Computed values

We ran LDA on a neutral Mg antisite on the Sn site (Mg_Sn) in MgLaSn (P6₃/mmc) (36-atom cell) and found that its density of states within about 0.4 eV of the Fermi level is 0.533 states/eV per atom.

When layered perovskite Sr₂MoO₄ (I4/mmm) is calculated with r²SCAN, the volume is 14.0 Å³/atom.